breakdown of COH already adsorbed on Si/Ti-terminated Ti5Si3(0001) into OH* and adsorbed C
functional: harmonic transition-state theory on r2SCAN+rVV10//rev-vdW-DF2
remark: the same calculation in rev-vdW-DF2 missed its lab check on barriers; run without spin, with rev-vdW-DF2's change with spin added; the program warned about an electronic state
log10 of the forward rate constant in s⁻¹ (200 °C): 8.2
log10 of the forward rate constant in s⁻¹ (300 °C): 9.0
log10 of the forward rate constant in s⁻¹ (400 °C): 9.7
log10 of the backward rate constant in s⁻¹ (300 °C, per site at unit coverages): -13.0

quartz (SiO2) in P3221, trigonal, vanadium-for-Si substitution, charge 0, spin 1/2, about C2 symmetry, nucleus: V with 4 O at 1.76 to 1.77 Å, part of the defect and with the most spin
functional: DD-PBE0 on HSE06 geometries
net spin on the atom (in its Voronoi cell): 0.934 electrons

aluminum arsenide AlAs, interstitial H atom (H_i), charge state -1, free-carrier scattering neglected, defect concentration 1 × 10²⁰ cm⁻³, T = 300 K, RTA
functional: HSE06 (partly with r2SCAN force constants) + T-matrix and Boltzmann transport
remark: the same calculation in r2SCAN missed its lab check on dopants that give free carriers; the defect's scattering is probably a little low
phonon frequency (below which 50% of the heat is carried): 1.6 THz
phonon mean free path (below which 50% of the heat is carried): 410 nm

free-standing Hf0.5Zr0.5O2 slab (parent phase: polar orthorhombic Pca21, orientation: (010), cation layers: 6), spontaneous polarization along c, Hf/Zr/Hf/Zr plane sequence, top and bottom surfaces each with 4 H2O added per 27 Å²
functional: r2SCAN+rVV10
remark: not checked against measurements; some molecules are loosely bound and turn easily; sensitive to the arrangement of H; the k-mesh can miss a band edge
electron affinity (from the bulk band edge, mean of both faces): 3.20 eV

adsorption structure of W(CO)6 on unterminated cubic TaN(100), distorted, not dissociated, surface concentration 0.65E14 cm-2
functional: vdW-DF2
remark: the same calculation in r2SCAN+rVV10 missed its lab check; the clean slab has a lower form in this method; may include a relaxation of the slab itself; the thin slab distorts; the surface is metastable, as it has a lower form
adsorption energy (negative if bound): -1.44 eV

hydroxylated monoclinic HfO2(-111), with 2.3 terminal OH and 2.3 bridging OH per nm², O atom (in C12H27HfO3; bonded to C and Hf, and to Hf of the surface; one of 2 alike) of the adsorbed product of the step O-H* + Hf(OtBu)4 → O-Hf(OtBu)3* + tBuOH, coverage 0.76 per nm²
functional: HSE06 ΔSCF on r2SCAN+rVV10 geometries
remark: not checked against measurements; the product may have lower forms
core-level O 1s binding-energy shift (relative to O bonded to C and Hf in gaseous Hf(OtBu)4): 0.32 eV

bare Cu(111), Sb atom (bonded to 3 Cu of the surface) of reacted SbCl3 (split into Sb (on Cu) and 3 × Cl (on Cu)), coverage 1.14 per nm²
functional: r2SCAN+rVV10
remark: other products may be lower
shortest bond length Sb-Cu (to the surface): 2.50 Å
longest bond length Sb-Cu (to the surface): 2.51 Å
height above the adsorbate-free surface's top heavy atom: 2.0 Å

dissociative electron attachment to gas-phase BF(NH3) yielding F⁻ and B(NH3)
functional: ωB97M-V//ωB97X-D3(BJ)
remark: not checked against measurements
thermochemical threshold energy at 0 K: 4.05 eV

Al(CH3)2ClF* + TiF3* -> Ti(CH3)F3* + Al(CH3)ClF* on γ-TiAl(110) with Al termination
functional: rev-vdW-DF2
remark: the saddle is only one stage's, and another may be higher; the barrier may be too low, as DFT didn't follow the whole path; DFT didn't follow the whole path
Al-C distance in the transition state (breaking bond): 2.87 Å
C-Ti distance in the transition state (forming bond): 2.27 Å
magnitude of the transition state's imaginary frequency (rigid slab): 46 cm-1
net Bader charge on the adsorbate in the transition state: -2.18 e
zero-point correction to the forward barrier: -0.01 eV

the aqueous reaction CH3C(O)OOH + GeH(GeH3)3 → CH3COOH + Ge(OH)(GeH3)3, undissociated molecules at 1 mol/L in pure water, no explicit solvent
functional: LC-ωPBE-D3(BJ)/SMD//B3LYP-D4
remark: checked against only a few measurements
Gibbs energy of reaction at 25 °C: -352.5 kJ/mol

bare Co(0001), ordered monolayer of the alkyne C10H18 (R-C≡CH → RCC* + ½ H2, R = octyl), 5.44 molecules per nm², 2 per cell
functional: rev-vdW-DF2
remark: not checked against measurements
reaction energy per molecule (from the uncoated surface and the gas, negative if favourable): -2.55 eV
reaction energy per area (from the uncoated surface and the gas, negative if favourable): -13.9 eV/nm²
work function of the uncoated surface: 5.23 eV

hydroxylated monoclinic ZrO2(-111), with 4.5 bridging OH per nm², Cl atom (bonded to Zr of the surface; accepting an H bond from O) of reacted SiHCl3 (split into Cl2HSi (on O and Zr) and Cl (on Zr)), coverage 0.75 per nm²
functional: PBEsol ΔSCF on r2SCAN+rVV10 geometries
remark: its lab check passed, but had no case like this; other products may be lower
core-level Cl 2p3/2 binding energy (from the vacuum level of the adsorbate-free surface, calibrated to one measured line): 203.14 eV

gas-phase reaction PH2(OEt) → PH3 + MeCHO
functional: CCSD(T)//PBE0-D3(BJ)
remark: not checked against measurements
reaction enthalpy at 298 K: 58.8 kJ/mol

gas-phase EI fragmentation pathway SnH2Br2 + e⁻ → SnHBr2 + H⁺ + 2e⁻
functional: CCSD(T)//ωB97X-D3(BJ)
remark: not checked against measurements
thermochemical threshold energy at 0 K: 16.62 eV

AlH2(acac) adsorbed on the Al/Sc-terminated (111) surface of Al3Sc, acac: acetylacetonate
functional: optB88-vdW//rev-vdW-DF2
remark: the same calculation in rev-vdW-DF2 missed its lab check
adsorption energy (negative if bound): -1.84 eV
formation energy (against Al(s), CH4(g), H2O(g) and H2(g)): 2.05 eV

reactant complex of the gas-phase reaction Hf(N(CH3)2)4 + Si(NH2)4 → Hf(NHSi(NH2)3)(N(CH3)2)3 + HN(CH3)2, singlet; second reactant: a molecular model of an amino group; surface modeled: silicon nitride
functional: PW6B95-D3(BJ)//ωB97X-D3(BJ)
remark: not checked against measurements
enthalpy at 298 K relative to the separated reactants: -82.9 kJ/mol